Calculated properties

β-Ga2O3 (C2/m), interstitial N, charge 0, at a 3-fold site of O, C1 symmetry
functional: RPBE at r2SCAN's lattice
N–O bond length at the defect: 1.333 Å

HfZrO4 (Pc), F_O–N_O, polar orthorhombic phase, Hf and Zr in alternate (001) planes, charge +2, at a 3-fold site of O, C1 symmetry
functional: HSE06 at r2SCAN's lattice
remark: the structure may be metastable in r2SCAN
N–O bond length at the defect: 1.508 Å
mean F–Hf distance (defect F to 2 Hf neighbours): 2.200 Å

monoclinic ZrO2 (P2_1/c), Cl_O–N_O, charge +3, at a 3-fold site of O, C1 symmetry
functional: HSE06 at r2SCAN's lattice
N–O bond length at the defect: 1.366 Å

a-InGaZnO4 functionalized with OH at 6.9 groups/nm², N atom (bonded to O of the surface) of reacted NF3 (split into FNO (with O from the slab, with no bond to the surface), F (on Ga and Zn) and F (on Ga)), coverage 0.86 per nm²
functional: r2SCAN+rVV10
remark: one small patch, and a learned potential made the glass; the surface is metastable, as it has a lower form; other products may be lower
bond length between adsorbate N and surface O: 1.10 Å
Δz above the uppermost heavy atom of the adsorbate-free surface: 1.8 Å

anatase TiO2, N_O–Y_Ti, charge +1, C1 symmetry
functional: PBEsol at r2SCAN's lattice
N–O bond length at the defect: 1.342 Å

polar orthorhombic HfO2 (Pca2_1), F_O–N_O, charge +2, at a 3-fold site of O, C1 symmetry
functional: PBEsol at r2SCAN's lattice
N–O bond length at the defect: 1.537 Å
mean F–Hf distance (defect F to 2 Hf neighbours): 2.197 Å

F-terminated amorphous Al2O3 (7.2 F nm⁻²), N atom (bonded to O of the surface) of reacted NF3 (split into NO (with O from the slab, with no bond to the surface) and 3 × F (on Al)), coverage 0.90 per nm²
functional: r2SCAN+rVV10
remark: one small patch, and a learned potential made the glass; the surface is metastable, as it has a lower form; other products may be lower
bond length between adsorbate N and surface O: 1.08 Å
Δz above the uppermost heavy atom of the adsorbate-free surface: 1.0 Å